First-principles data

- beta-MgCl2 (P-3m1), sheet, 4 layers: PBE+D3 ionization potential 8.06 eV
- AlBN2, slab cut parallel to the (11-20) plane, ~8 Å thick ({110} of the parent cubic lattice), outermost Al replaced by Sc: PBEsol ionization potential 3.20 eV
- Ga2Al3P2As3 (Imm2), (100) surface, 7.9 Å film: TPSS ionization potential 5.33 eV
- GaAlAsSb (P3m1), (11-20) surface, 8.4 Å film: HSE06@PBE ionization potential 5.30 eV
- PtZrSnSe6, sheet: PBEsol ionization potential 5.67 eV
- tetragonal LiOH (P4/nmm), ultrathin sheet, 4-layer stack: HSE06@PBE ionization potential 6.34 eV
- Ga2SeS, neutral point defect v_Se in a sheet, supercell size: 36 atoms: PBE (remark: doubtful) ionization potential 5.52 eV
- BiSb3Se6, ultrathin sheet: PBEsol ionization potential 5.48 eV